{"compound": "Ir", "space_group": "Fm-3m", "system": "Mn-N pair (Mn on Ir's site and interstitial N), 108-site supercell, 1.80 Å apart, sharing no host neighbours, N beside 3 Ir", "method": "r2SCAN", "remark": "not checked against measurements; the functionals find different magnetic states", "binding energy (positive if they attract) [eV]": 0.557}
{"compound": "Ti", "space_group": "P6₃/mmc, hexagonal", "system": "Si_Ti at the unstable stacking fault along the 1/3[-12-10] slip path on (10-10)", "method": "r2SCAN", "remark": "not checked against measurements; this method probably overstates the magnetism", "segregation energy (on the site nearest the fault plane, negative if bound) [eV]": 0.434, "segregation energy (on the lowest site near the fault, negative if bound) [eV]": -0.178}
{"compound": "amorphous In-Ga oxide (In:Ga = 1:5)", "system": "H atom (of a hydroxyl; nearest O at 0.999 and 1.70 Å; its O has Ga at 1.87 Å (which has 4 O), In at 2.19 Å (5 O)) at interstitial H (charge +1; as a hydroxyl; nearest metals Ga at 2.4 Å, In at 2.6 Å, Ga at 2.7 Å, Ga at 2.9 Å and Ga at 3.0 Å)", "method": "r2SCAN", "remark": "such values missed their lab check, which had only other elements; a learned potential made the glass", "quadrupole coupling C_Q of ²H [MHz]": 0.195, "field-gradient asymmetry η": 0.15}
{"compound": "BN", "space_group": "F-43m, cubic", "system": "N primary knock-on atom (PKA), struck atom bonded to 4 B, 35.7 eV transferred, single event, 184 atoms per cell, 0 K, initial momentum along [-0.2 -1 -0.57], 29° off the direction to a bonded atom, B lying 1.4 Å downrange at a lateral offset of 0.8 Å", "method": "r2SCAN molecular dynamics", "distance of the struck atom from its site (at 2.54 fs) [Å]": 0.54, "distance of the struck atom from its site (at 3.58 fs) [Å]": 0.74, "distance of the struck atom from its site (at 5.3 fs) [Å]": 0.99, "distance of the struck atom from its site (at 8.21 fs) [Å]": 1.34, "distance of the struck atom from its site (at 11.71 fs) [Å]": 1.70, "distance of the struck atom from its site (at 17.1 fs) [Å]": 2.11}
{"compound": "amorphous In-Ga-Zn oxide (In:Ga:Zn = 1:2:1)", "system": "O atom (bonded to 3 Ga; 2.45 Å from the defect) at an O vacancy (charge +2; the missing O was bonded to 1 In and 3 Ga; nearest metals In at 2.0 Å, Ga at 2.3 Å, Ga at 2.3 Å, Ga at 2.6 Å and Ga at 3.4 Å)", "method": "r2SCAN", "remark": "such values missed their lab check; a learned potential made the glass; includes a lasting rearrangement of the glass", "quadrupole coupling C_Q of ¹⁷O [MHz]": 5.72, "field-gradient asymmetry η": 0.50}
{"compound": "O/Cu(111) at a coverage of 9.1 atoms/nm²", "system": "recoil ejection of CuO from the surface, whole CuO group kicked away from the surface along its normal, ligands shared with neighbours included, 6 Cu-Cu, 1 Cu-O and 2 O-Cu surface bonds, Cu 0.75 Å below the topmost atom, 0.66 nm² slab cell at 0 K", "method": "RPBE on r2SCAN geometries", "remark": "the same calculation in r2SCAN missed its lab check on differences between elements' cohesive energies", "frozen-atom removal energy (to take neutral CuO far away with every atom frozen) [eV]": 5.89}
{"compound": "amorphous HfO2 on monolayer WSe2", "system": "O atom (bonded to 3 Hf at 1.97 to 2.20 Å; 5.0 Å from the defect's centre; 3.3 Å into the amorphous HfO2 from the interface) at a Se vacancy with added 2 F (charge -2; 1.2 Å into the monolayer WSe2 from the interface) in a stack", "method": "r2SCAN ΔSCF on HSE06+D3(BJ) geometries", "remark": "atoms' shifts narrowly missed their lab check; one small model of the interface", "core-level O 1s binding-energy shift (relative to the mean line inside the amorphous HfO2 without the defect) [eV]": -0.20}
{"compound": "aqueous-phase scission of the silicon–oxygen bond in SiF₃-OSi(OH)₃ (a molecular model for SiO₂) by the F⁻ ion", "system": "explicit solvation by 4 further H2O, 1 mol dm⁻³ etchant, by an associative mechanism", "method": "ωB97M-V/C-PCM//B3LYP-D4", "remark": "this method missed its lab check; in ωB97M-V/SMD it lies below a neighboring minimum, so is no barrier from that side", "Gibbs energy of the third transition state relative to the separated reactants (2 H transfers, 25 °C) [kJ/mol]": -7.8, "Gibbs energy of the fourth transition state relative to the separated reactants (H transfer, 25 °C) [kJ/mol]": -14.1}
{"compound": "Rh(CH₂CHCH₂)(CO)₂(g) + 4 O₂(g) → Rh(s) + 5 CO₂(g) + (5/2) H₂(g)", "method": "rev-vdW-DF2", "remark": "this method missed its lab check, putting depositions too far uphill", "electronic reaction energy [eV]": -17.16, "reaction free energy with each gas at 1 bar (200 °C) [eV]": -18.48, "reaction free energy with each gas at 1 bar (300 °C) [eV]": -18.69, "reaction free energy with each gas at 1 bar (400 °C) [eV]": -18.91}
{"compound": "gas-phase ligand-exchange reaction TiH₃F + BH₃ → TiH₄ + BH₂F", "method": "ωB97X-D3(BJ)", "Ti-F distance (reacting bond in the first reactant) [Å]": 1.74, "Ti-F Mayer bond order (reacting bond in the first reactant)": 1.00, "Hirshfeld charge on the Ti in the first reactant [e]": 0.62, "B-H distance (reacting bond in the second reactant) [Å]": 1.20, "B-H Mayer bond order (reacting bond in the second reactant)": 0.98, "Hirshfeld charge on the B in the second reactant [e]": 0.18}
{"compound": "SiC", "space_group": "P6₃mc, hexagonal", "system": "cleavage fracture on (10-10) planes, wurtzite phase, interplanar distance 1.77 Å at the cut, each surface terminated by Si and C", "method": "r2SCAN", "density of broken bonds [per nm²]": 12.9, "longitudinal elastic stiffness along the plane's normal [GPa]": 536}
{"compound": "the aqueous oxidation of the Si-P bond of Si(OH)3-PH2 (a cluster model of phosphorus-doped silicon) by H2O2", "system": "3 further explicit waters, etchant at 1 mol/L, multistep oxidation", "method": "ωB97M-V/SMD//B3LYP-D4", "remark": "this method missed its lab check; the change with temperature is unreliable; a lower path may exist", "Gibbs energy barrier at 80 °C (largest rise from the reactants or any minimum reached first) [kJ/mol]": 125.8, "log10 of the Eyring rate per bond in s⁻¹ (80 °C, 1 mol/L of etchant)": -5.7}
{"compound": "HCO on CO-precovered Mo(110) (10.7 CO/nm²)", "system": "supercell area of 1.12 nm²", "method": "rev-vdW-DF2", "shortest bond from adsorbate C to surface Mo [Å]": 2.16, "shortest bond from adsorbate O to surface Mo [Å]": 2.12, "C-H bond length within the adsorbate [Å]": 1.10, "C-O bond length within the adsorbate [Å]": 1.40}
{"compound": "an O vacancy in amorphous In-W oxide (In:W = 14:1)", "system": "mean over 6 sites with 3 In around the O site, Fermi level at the conduction band minimum, against ½O2", "method": "HSE06", "remark": "a learned potential made the glass; not checked against measurements; single trapped electrons weren't searched, and may be lower in hybrids", "formation energy (charge +2) [eV]": 2.13}
{"compound": "non-crystalline In-Ga oxide of metal composition In:Ga = 1:2", "system": "O atom (bonded to 1 In and 2 Ga at 1.90 to 2.15 Å), quenched, defect-free, sample ID 5", "method": "r2SCAN", "remark": "such values missed their lab check; a learned potential made the glass", "quadrupole coupling C_Q of ¹⁷O [MHz]": 3.08, "field-gradient asymmetry η": 0.82}
{"compound": "C interstitial near the Al₂O₃/4H-SiC(0001) interface", "system": "3.6 Å into the 4H-SiC from interface 2, the C face, (000-1), of 4H-SiC against Al2O3, bonded to 1 C + 3 Si at charge +2, bonded to 1 C + 3 Si at charge -2", "method": "HSE06", "remark": "one site in one model; not converged with the cell's size; this method missed its lab check", "transition level above valence band of amorphous Al2O3 (0/-1) [eV]": 4.45, "transition level below conduction band of amorphous Al2O3 (0/-1) [eV]": 0.98}
{"compound": "cubic Y₂O₃", "space_group": "Ia-3, cubic", "system": "Ge_Y-Oᵢ complex, ground-state structure at each charge state q", "method": "HSE06", "remark": "not checked against measurements", "relaxation volume (charge +2, Fermi level at the valence band top) [Å³]": -2.5, "relaxation volume (charge +2, Fermi level at the conduction band bottom) [Å³]": 6.7}
{"compound": "Si₂N₂O-on-silicon system with (001) substrate orientation", "system": "Si atom (bonded to 1 F at 1.61 Å and 3 Si at 2.36 to 2.44 Å; bonded to the added F; 1.1 Å into the Si from the interface) at a Si dangling bond (backed by three Si) with added F (charge 0; 0.3 Å into the Si from the interface) in a stack", "method": "r2SCAN ΔSCF on HSE06 geometries", "remark": "atoms' shifts narrowly missed their lab check; one small model of the interface; the frozen core made Si's shifts 12% too large in test molecules", "core-level Si 2p binding-energy shift (relative to the same atom without the defect) [eV]": 1.06}
{"compound": "C", "space_group": "Fd-3m", "system": "vanadium (V, which isn't a vacancy) on C's site, charge -1, spin 1, about Td symmetry, nucleus: C with 4 C at 1.52 to 1.55 Å, 3.92 Å from the atom with the most spin, mean of 12 alike", "method": "HSE06", "isotropic ¹³C hyperfine coupling a [MHz]": 0.11, "axial ¹³C hyperfine coupling b (A∥ = a + 2b) [MHz]": 0.32, "net spin on the atom (in its Voronoi cell) [electrons]": 0.001}
{"compound": "aqueous oxidation of an edge Si(OH)F-Si linkage in an H-terminated 10-atom Si cluster that represents the (100) surface, by H₂O₂ in the presence of HCl", "system": "3 more explicit waters, c(etchant) = 1 mol/L, etchant preassembled, oxidation in multiple steps", "method": "ωB97M-V/SMD//B3LYP-D4", "remark": "this method missed its lab check; in ωB97M-V/SMD it lies below a neighboring minimum, so is no barrier from that side", "Gibbs energy of the first transition state relative to the separated reactants (Si-O forms and 2 H transfers, 25 °C) [kJ/mol]": 48.4}
{"compound": "m-HfO₂", "system": "Sn_Hf-W_Hf complex, charge 0, spin 1, about C1 symmetry, nucleus: W with 7 O at 2.02 to 2.19 Å, part of the defect and with the most spin", "method": "PBEsol on HSE06 geometries", "remark": "transition-metal guests' couplings missed their lab check; much of the isotropic part may be the PAW potential's error; the PAW potential made test molecules' isotropic parts too large; the orbital term is left out, and may be large; the isotropic part lacks core polarization", "isotropic ¹⁸³W hyperfine coupling a [MHz]": -107}
{"compound": "IrF₆ on Al/Ir-terminated IrAl(110) with 6.8 preadsorbed CH₃ per nm²", "system": "supercell area of 1.02 nm²", "method": "RPBE//rev-vdW-DF2", "remark": "the same calculation in rev-vdW-DF2 missed its lab check on clean surfaces; an adsorbed state may be short-lived", "adsorption energy (negative if bound) [eV]": -1.53}
{"compound": "α-Al₂O₃", "space_group": "R-3c, rhombohedral", "system": "Ga_Al-La_Al complex, charge +1, spin 1/2, about C1 symmetry, nucleus: O with 4 Al at 1.86 to 1.99 Å, 2.52 Å from the atom with the most spin", "method": "r2SCAN on HSE06 geometries", "quadrupole coupling eQVzz/h of ¹⁷O [MHz]": 1.84, "net spin on the atom (in its Voronoi cell) [electrons]": 0.051}
{"compound": "SiO₂/Si₃N₄", "system": "N atom (bonded to 2 Si at 1.69 to 1.75 Å and 1 Al at 1.76 Å; bonded to the added Al; 3.0 Å into the amorphous Si3N4 from the interface) at a Si dangling bond (backed by three N) with Al in place of the Si (charge 0; 1.8 Å into the amorphous Si3N4 from the interface) in a stack", "method": "PBEsol ΔSCF on HSE06 geometries", "remark": "atoms' shifts narrowly missed their lab check; one small model of the interface", "core-level N 1s binding-energy shift (relative to the mean line inside the amorphous Si3N4 without the defect) [eV]": -0.43, "initial-state part of the N 1s shift (relative to the mean line inside the amorphous Si3N4 without the defect) [eV]": -0.50, "final-state (screening) part of the N 1s shift (relative to the mean line inside the amorphous Si3N4 without the defect) [eV]": 0.07}
{"compound": "tetragonal perovskite PbTiO₃", "system": "Nb_Pb defect", "method": "DD-RSH-CAM", "remark": "a further charge may be stable", "highest stable charge [e]": 3, "lowest stable charge [e]": 0.00}
{"compound": "low quartz (SiO₂)", "system": "Al_Si-Naᵢ complex, charge -1, spin 1/2, about C1 symmetry, nucleus: O with 2 Si at 1.59 to 1.71 Å, 1.71 Å from the atom with the most spin", "method": "HSE06", "remark": "this charge is never the stable one", "principal ¹⁷O hyperfine value (smallest in size) [MHz]": -131, "principal ¹⁷O hyperfine value (middle in size) [MHz]": -133, "principal ¹⁷O hyperfine value (largest in size) [MHz]": -177, "core-polarization part of the isotropic ¹⁷O hyperfine coupling [MHz]": 9.44}
{"compound": "amorphous In-Ga-Zn oxide (In:Ga:Zn = 1:1:2)", "system": "O atom (bonded to 3 In and 1 Zn; 3.67 Å from the defect) at interstitial H (charge +1; as a hydroxyl; nearest metals In at 2.7 Å, In at 2.8 Å, Zn at 2.9 Å, Zn at 2.9 Å and Ga at 3.1 Å)", "method": "LAK on r2SCAN geometries", "remark": "such values missed their lab check; a learned potential made the glass", "quadrupole coupling C_Q of ¹⁷O [MHz]": -2.01}
{"compound": "non-crystalline Ga-Zn oxide of metal composition Ga:Zn = 1:2", "system": "O atom (bonded to 2 Ga and 2 Zn; 3.65 Å from the defect) at interstitial H (charge -1; as a hydroxyl; nearest metals Zn at 2.4 Å, Zn at 2.4 Å, Zn at 2.4 Å, Zn at 2.7 Å and Ga at 2.9 Å)", "method": "r2SCAN", "remark": "such values missed their lab check; a learned potential made the glass; it may ionize in a larger cell; metals trap two of the electrons, and in HSE06 such forms are almost never as stable as charge +1; includes a lasting rearrangement of the glass", "quadrupole coupling C_Q of ¹⁷O [MHz]": 2.74, "field-gradient asymmetry η": 0.15}
{"compound": "otherwise H-terminated Si(001)-(2×1)", "system": "reaction Al(CH3)3(g) → Al(CH3)2* + CH3* (dissociative adsorption) at neighbouring atoms of two dimers in one row (bare Si and bare Si), 2.36 nm² supercell", "method": "ωB97M-V//r2SCAN+rVV10", "remark": "not checked against measurements", "reaction energy (from the separated reactants to the product) [eV]": -3.07}
{"compound": "non-crystalline In–Ga–Zn oxide with [In]:[Ga]:[Zn] = 1:3:2", "system": "Ga atom (bonded to 4 O; 2.65 Å from the defect) at interstitial H (charge -1; as H on metal; nearest metals Zn at 1.6 Å, Ga at 1.9 Å, Ga at 2.7 Å, Zn at 2.7 Å and Zn at 3.6 Å)", "method": "r2SCAN", "remark": "such values missed their lab check; a learned potential made the glass; usually not the lowest form at this charge", "quadrupole coupling C_Q of ⁷¹Ga [MHz]": 15.9, "field-gradient asymmetry η": 0.86}
{"compound": "gaseous Mn(NH2)(CO)3", "system": "name: amidotricarbonylmanganese", "method": "r2SCAN-D4//ωB97X-D3(BJ)", "remark": "not checked against measurements; a ground state's spin is unsure", "adiabatic ionization energy [eV]": 8.31}
{"compound": "Ga₂O₃ in the amorphous state", "system": "reaction Ga-O + H2 → Ga-H + H-O of one molecule with one Ga-O bond, one representative bond, d(Ga–O) = 1.84 Å, forming ∠Ga–O–Ga = 99° and 129°, attacked Ga bound to 5 O, leaving O to 3 Ga", "method": "PBE0-D3(BJ) on r2SCAN+rVV10 geometries", "remark": "a learned potential made the glass", "calculated gap of the cell at Γ (before the molecule comes) [eV]": 4.38, "calculated gap of the cell at Γ (with the molecule beside it, before it reacts) [eV]": 4.46}